Calculated properties

Hf2N (space group P-3m1) was studied in DFT (PBEsol), where its softest optical mode frequency at q = 0 (negative if unstable) equals 114.2 1/cm.
CdZn5S4Te2 (space group P3m1) was studied in WC (remark: doubtful: the gap is so narrow that the bands may be inverted), where its hole effective mass (harmonic mean over directions) equals 0.228 m0.
ScGe2TaO8 (space group I-4m2) was studied in HSE06 hybrid DFT, where its theoretical band gap equals 5.54 eV.
Within SevenNet-0 (machine-learned potential), ZrNiZnAl (space group P-6m2) is found to have a compression modulus of 138 GPa.
InAlGa2Sb4 (space group Amm2) was studied in PET-OMAD-S (machine-learned potential), where its elastic-constant Debye temperature TD equals 235.4 K.
AlB2-type MgB2 (space group P6/mmm) was studied in CHGNet 0.3.0 (machine-learned potential) (remark: without LO-TO splitting), where its maximum zone-center phonon frequency (no LO-TO splitting) equals 544 1/cm.
Within SCAN+rVV10, KICl2 (space group P6_3/mmc) is found to have a hole effective mass (harmonic mean over directions) of 2.029 m0.
Ta2AgAl (space group I4/mmm) was studied in HSE06 hybrid DFT, where its theoretical band gap equals 0.00 eV.